Simulation summary

| crystal | symmetry | case | method | remark | result |
|---|---|---|---|---|---|
| barium gallium oxide BaGa₄O₇ | No. 31 | substitutional F on the O site, Wyckoff position 4b at (0.13, 0.72, 0.86), most favourable chemical potential limit for the defect | r2SCAN with HSE06 band edges | - | E_f(q = +1, EF = E_VBM) -2.49 eV; E_f(q = -1, EF = E_VBM) 5.35 eV |
| strontium thiogallate (SrGa₂S₄) | No. 66 | (010) facet, top layer half a plane of Sr, then S | r²SCAN | - | half the trace of the surface stress tensor (tensile positive) -0.3 N/m |
| intermetallic Tb₂Ni₂Sn (110) | No. 127 | top layer Tb, then 2 Sn | r²SCAN | - | electron work function 3.30 eV |
| Cu2ZnIn2S5 | Cm | Cu on Zn's site, in the growth that favours it most | r2SCAN with HSE06 band edges | - | E_f(q = 0, EF = E_VBM) -0.04 eV; E_f(q = -1, EF = E_VBM) 0.55 eV |
| C40 tungsten disilicide (101̄1) | - | top layer half a plane of Si, then Si | r²SCAN | - | average surface formation energy 1.98 J m⁻²; mean tensile surface stress averaged over in-plane directions 2.8 N/m |
| intermetallic PrCuCd (101̄0) | No. 189 | top layer Cd, then Cu | r²SCAN | - | electron work function 3.77 eV |
| TaVO4 | P2/c | (010) surface, ending in 2 O over V | r2SCAN+U | - | magnetization integrated within the sphere around each topmost V atom 1.43 μ_B |
| wurtzite aluminum arsenide | No. 186 | missing As atom, under the most favorable growth conditions for the defect | r2SCAN with HSE06 band edges | further charges may be stable | E_f(q = +3, EF = E_VBM) 1.72 eV; E_f(q = +2, EF = E_VBM) 1.98 eV; E_f(q = +1, EF = E_VBM) 2.08 eV; E_f(q = 0, EF = E_VBM) 3.34 eV; E_f(q = -1, EF = E_VBM) 4.66 eV; E_f(q = -2, EF = E_VBM) 6.63 eV |
| CsAgBr2 | Cmcm | (010) surface, ending in Br over Cs | r2SCAN+rVV10 | - | calculated surface electronic gap 2.52 eV |
| strontium gallium oxide Sr₃Ga₄O₉ | No. 2 | self-trapped electron polaron | r²SCAN | no self-trapped carrier was found | trapping energy 0.00 eV |
| CuCr2O4 | I41/amd | (101) surface, ending in Cr over Cu, from the bulk band edges | HSE06 | - | valence band maximum below the vacuum level 3.27 eV |
| F5 Sb1 Sr1 (010) | No. 57 | top layer 2 F, then Sb | r²SCAN | - | occupied surface-state energy relative to the VBM 0.10 eV; half the trace of the surface stress tensor (tensile positive) 0.2 N/m |
| SiGe | - | F migration by the interstitial mechanism, ordered zinc-blende, charge +1 | HSE06 | At the lowest form or the saddle a carrier is only weakly bound, and spreads over much of the supercell; not checked against measurements | three-dimensional diffusion barrier 1.33 eV |
| mawsonite (Cu₆Fe₂SnS₈) | - | (111) facet, top layer Cu₂FeSnS₄, then Cu₄FeS₄, from the bulk band edges | HSE06 | - | valence band maximum below the vacuum level 5.74 eV |
| dysprosium chromium boride DyCrB₄ | No. 55 | (211) facet, top layer DyCrB₄, then DyCrB₄ | r²SCAN | 4f moments left out | magnetization integrated within the sphere around each topmost Cr atom 2.27 μ_B |
| reidite (zirconium orthosilicate) | - | self-trapped electron polaron | r²SCAN | - | trapping energy 0.70 eV; depth of the level below the bottom of the conduction band 1.58 eV; distortion energy E_dist 0.88 eV; hopping barrier 0.19 eV |